First-principles data

- amorphous In-Ga-Zn oxide (In:Ga:Zn = 5:1:6), hydroxyl's O at interstitial H (charge -1; with two electrons trapped on metals): r2SCAN ΔSCF (remark: a learned potential made the glass; most sites may ionize in a larger cell; some sites aren't minima in HSE06; most sites include a lasting rearrangement of the glass; most sites are probably less stable than at charge +1) 1σ spread of the O 1s core-level binding-energy shift over 31 sites 0.53 eV
- purple gold (Fm3̄m), vacancy-mediated yttrium diffusion, substituting for Al, as a complex with a vacant Al site: RPBE on r2SCAN geometries (remark: not checked against measurements; activation energies built on it missed their lab check) barrier to long-range 3D migration 0.97 eV, peak energy of the highest impurity–vacancy exchange step, measured from the most strongly bound impurity–vacancy pair 0.04 eV
- the reaction Ir(MeCp)(cod)* → Ir(cyclo[CCH2CH2CHCHCH2CH2CH])(MeCp)* + H* on Ir(211) precovered with 7.7 NH per nm², 1.82 nm² cell, cod: 1,5-cyclooctadiene: harmonic transition-state theory on optB88-vdW//rev-vdW-DF2 (remark: the same calculation in rev-vdW-DF2 missed its lab check on clean surfaces' barriers; any barrier to entering the layer is left out; DFT didn't follow the whole path; may be too fast, as any rise to the separated fragments isn't counted) decadic logarithm of the reactive sticking coefficient at 300 °C in the absence of blocking by the layer -8.8
- gaseous Fe(iPr-amd)2⁻, quartet, anion of: bis(N,N'-diisopropylacetamidinato)iron: ωB97X-D3(BJ) (remark: more diffuse functions might bind the anion more; the ion is at best metastable) distance from the Fe centre to the nearest ligand N atom 2.161 Å, longest center-to-ligand Fe–N distance 2.170 Å, N-Fe-N bond angle (min.) 62 °, widest angle at iron between two Fe–N bonds 143 °
- anatase (titania), Niᵢ center, in the lowest-energy configuration along its migration path: PBEsol (remark: a rival form or path lies close; not checked against measurements) defect relaxation volume in charge state +2 at EF = E_VBM 6.7 Å³, relaxation volume for q = +2, EF at the CBM 4.3 Å³
- SiF4 adsorbed on Si-terminated Mo5Si3(110): optB88-vdW//rev-vdW-DF2 (remark: the same calculation in rev-vdW-DF2 missed its lab check) Ead (negative = bound) -0.30 eV, formation energy (gas-phase references: HF, SiH₄, H₂) -5.66 eV
- monoclinic hafnium dioxide, N_O-Ta_Hf associate, O site surrounded by 4 Hf atoms averaging 2.20 Å away, m_tot(q = +1) = 1 μB, m_tot(q = 0) = 0 μB, q = +1 not in its ground-state configuration: HISS (remark: one charge is never the lowest (negative U); such barriers missed their lab check, and real ones can be far lower) classical electron capture barrier at charge +1 from the configuration coordinate diagram 2.01 eV, Marcus barrier for conduction-band electron capture by the +1 charge state 2.09 eV
- α-Ga2O3 (R-3c) with Nb on 3.12% of the Ga sites (1.3×10²¹ cm⁻³), periodic array of neutral dopants, at the undoped r2SCAN lattice, no spin-orbit coupling: LAK on r2SCAN geometries (remark: not checked against measurements; one dopant per cell can't show mixed charge states) host-band free-carrier count per dopant 0.00